Calculated properties

4H-silicon carbide, C_{i}-Mg_{Si} complex, at the k site of Si, total magnetic moment 1 μ_B for q = -1 and 0 μ_B for q = -2 by HISS (remark: this method missed its lab check) -> transition level above valence band (-1/-2) 2.86 eV, transition level below conduction band (-1/-2) 0.82 eV
monoclinic hafnia (space group P2_1/c, no. 14), Ta_{Hf}-Sn_{Hf} complex, most stable geometry for each charge state by DD-r²SCAN (remark: its two charges lie on unlike sites or axes; not checked against measurements) -> transition level above valence band (+1/-1) 4.96 eV, pressure coefficient of the transition level's height above the valence band (+1/-1) 49 meV/GPa, pressure coefficient of the transition level's depth below the conduction band (+1/-1) -41 meV/GPa
Cl-on-S defect at an inner S position in a single layer of TiS3 in vacuum by HSE06 (remark: depends on the cell's size; such values missed their lab check) -> transition level above valence band (+1/0) 0.72 eV, transition level below conduction band (+1/0) 0.38 eV, transition level relative to the vacuum level (+1/0) -5.05 eV
cubic zinc sulphide, v_{Zn} defect, total magnetic moment 0 μB for q = 0 and 1 μB for q = -1 by HISS (remark: one charge is never the lowest (negative U); this method missed its lab check) -> transition level above valence band (0/-1) 1.25 eV, transition level below conduction band (0/-1) 2.67 eV
monoclinic ZrO2 (space group P21/c), Ga on Zr's site, net spin 2 μB at charge +1 and 1 μB at charge 0, in a metastable form at charge +1 by HSE06 (remark: the same atoms are lower as another defect; the host itself traps this carrier about as well) -> transition level above valence band (+1/0) 0.41 eV, transition level below conduction band (+1/0) 4.88 eV
cubic AlGa3P4 (space group P-43m, no. 215), Pb_{Al} defect, atomically ordered alloy by HSE06 (remark: spin-orbit coupling matters here, and is left out; this method missed its lab check) -> transition level above valence band (+1/0) 1.79 eV, transition level below conduction band (+1/0) 0.49 eV
tetragonal zirconium orthosilicate (space group I4_1/amd, no. 141), Ir_{Si} defect by G0W0 from r²SCAN + r²SCAN relaxation energies (remark: spin-orbit coupling matters here, and is left out; less sure for a partly filled d or f shell; an unsure finite-size correction; the host's gap may be too narrow; not converged with the cell's size; not checked against measurements) -> transition level above valence band (-4/-5) 6.17 eV
aluminum nitride, Zn_{Al}-C_{N} complex, most stable geometry for each charge state by r2SCAN (remark: the pair may not be bound; not checked against measurements) -> transition level above valence band (-1/-2) 2.48 eV, pressure coefficient of the transition level's height above the valence band (-1/-2) 8 meV/GPa, pressure coefficient of the transition level's depth below the conduction band (-1/-2) 34 meV/GPa
orthorhombic disilicon dinitride oxide (space group Cmc2_1, no. 36), O_{N}-N_{O} complex, most stable geometry for each charge state by r2SCAN (remark: its two charges lie on unlike sites or axes; not checked against measurements) -> transition level above valence band (+1/0) 0.53 eV, pressure coefficient of the transition level's height above the valence band (+1/0) 9 meV/GPa, pressure coefficient of the transition level's depth below the conduction band (+1/0) 58 meV/GPa
interstitial Rh in amorphous ZrSiO4, lowest-energy site per supercell, averaged over supercells by r²SCAN+rVV10 on r²SCAN geometries (remark: not checked against measurements; a learned potential made the glass) -> transition level above valence band (+3/+2) 1.16 eV, transition level above valence band (+2/+1) 1.67 eV, transition level above valence band (+1/0) 2.85 eV, transition level above valence band (0/-1) 3.22 eV
β-gallium(III) oxide, v_{O}-Zr_{Ga} complex, Ga site of CN 6 (mean Ga–O 2.00 Å) plus O site of CN 4 (mean O–Ga 2.01 Å), net spin 1 μB at charge +2, 0 μB at charge +1, metastable at charges +2 and +1 by HSE06 (remark: one charge is never the lowest (negative U); the pair isn't bound at some charges) -> transition level above valence band (+2/+1) 2.31 eV, transition level below conduction band (+2/+1) 1.89 eV
HZO (space group P2_1, no. 4), Re_{Zr} defect, atomically ordered alloy by DD-RSH-CAM (remark: spin-orbit coupling matters here, and is left out; less sure for a partly filled d or f shell; an unsure finite-size correction) -> transition level above valence band (-4/-5) 5.69 eV, transition level below conduction band (-4/-5) 1.03 eV
gallium ad-atom on a single freestanding sheet of 2H-phase WS2 by r²SCAN+rVV10 + spin-orbit coupling (remark: a shallow level, mostly set by the cell's size; depends on the cell's size; such values missed their lab check) -> transition level above valence band (+1/0) 1.28 eV, transition level below conduction band (+1/0) 0.44 eV, transition level relative to the vacuum level (+1/0) -4.45 eV
alpha-quartz silicon dioxide, Hf_{Si}-F_{O} complex, N↑ − N↓ equivalent to 0 μB at q = +1 and 1 μB at q = 0, higher-lying local minimum at q = 0 by HSE06 (remark: it has rearranged away from the named sites; one charge is never the lowest (negative U)) -> transition level above valence band (+1/0) 6.30 eV, transition level below conduction band (+1/0) 1.53 eV
bixbyite yttria, O_{i} defect, total magnetic moment 1 μB for q = -1 and 0 μB for q = -2 by r2SCAN (remark: one charge is never the lowest (negative U); this method missed its lab check) -> transition level above valence band (-1/-2) 1.05 eV, transition level below conduction band (-1/-2) 3.62 eV
gallium(III) arsenide, C_{i} defect, N↑ − N↓ equivalent to 1 μB at q = +1 and 2 μB at q = 0, higher-lying local minimum at q = +1 by DD-r²SCAN (remark: the spin is unsure) -> transition level above valence band (+1/0) 0.18 eV, transition level below conduction band (+1/0) 1.16 eV